With r²SCAN, we obtain for Mn8Ge (space group Fmmm, #69) a maximum sphere-projected spin moment of 3.80 μ_B.
With r2SCAN+rVV10, we obtain for BiMnSe2I (space group C2/m, #12) a maximum sphere-projected spin moment of 4.41 μ_B.
With r²SCAN, we obtain for chromium aluminium carbide (space group R-3m, #166) a maximum sphere-projected spin moment of 1.75 μ_B.
Calculations on Ba5In2Ga (space group Pbam, #55) with r²SCAN yield a maximum sphere-projected spin moment of 0.23 μ_B and an energy by which the best altermagnetic configuration is favored over the best non-altermagnetic one of -3.6 meV per magnetic atom.
Calculations on FeIF3 (space group P21/c) with r2SCAN+U yield a maximum sphere-projected spin moment of 3.88 μ_B and an energy by which the best altermagnetic configuration is favored over the best non-altermagnetic one of -5.8 meV per magnetic atom.
With r2SCAN+U, we obtain for NaV(SO4)2 (space group C2/m, #12) a maximum sphere-projected spin moment of 1.57 μ_B.
With r²SCAN, we obtain for Ti2Co2In (space group Immm, #71) a maximum sphere-projected spin moment of 1.20 μ_B.
Calculations on MnCoCuGe2 (space group Pmma, #51) with r²SCAN yield a maximum sphere-projected spin moment of 3.23 μ_B.